DFT results

formula; theory; remark; high-pressure-limit log₁₀(reaction efficiency per collision) at 100 °C; high-pressure-limit log₁₀(reaction efficiency per collision) at 200 °C; high-pressure-limit log₁₀(reaction efficiency per collision) at 300 °C; high-pressure-limit log₁₀(reaction efficiency per collision) at 400 °C
the gas-phase ligand exchange GeCl4 + SiF4 → GeCl3F + SiClF3; transition-state theory with Eckart tunneling on ωB97M-V//ωB97X-D3(BJ); not checked against measurements; -27.7; -22.8; -19.6; -17.4
the gas-phase protolysis SiH2I2 + HBr → SiHBrI2 + H2; transition-state theory with Eckart tunneling on ωB97M-V//ωB97X-D3(BJ); this method missed its lab check on rates; -25.4; -20.8; -17.7; -15.6
SiH2F2 + AlH3 → SiH3F + AlH2F (gas-phase ligand exchange); transition-state theory with Eckart tunneling on ωB97M-V//ωB97X-D3(BJ); "not checked against measurements; overstated, as the saddle lies below the reactants"; -3.2; -3.4; -3.5; -3.5
the gas-phase protolysis Si(CH3)3(N(CH3)2) + CH3C(O)OH → Si(CH3)3(OC(CH3)(O)) + HN(CH3)2; transition-state theory with Eckart tunneling on ωB97M-V//ωB97X-D3(BJ); "this method missed its lab check on rates; overstated, as the saddle lies below the reactants"; -8.7; -8.4; -8.1; -8.0